r2SCAN+rVV10 predicts that U2PaCs3As6 (C2/m) has a CBM effective mass of 17.00 m_e.
r2SCAN predicts that ThHgNa2S4 (P2/m) has a CBM effective mass of 0.35 m_e.
r2SCAN gives Ba2La2Ge4O13 (C2/c) a CBM effective mass of 0.47 m_e.
r2SCAN gives KSi2O4(OH) (C2/m) a CBM effective mass of 0.54 m_e.
r2SCAN+U gives TiHfMnO6 (P4_2nm) a CBM effective mass of 1.60 m_e.
r2SCAN predicts that ZnCdO2 (Pc) has a CBM effective mass of 0.16 m_e.
r2SCAN+rVV10 predicts that YbPbCs2Cl6 (Fm-3m) has a CBM effective mass of 0.56 m_e.
r2SCAN+U+rVV10 gives Na2Mn3Br6Cl2 (R-3m) a CBM effective mass of 2.80 m_e.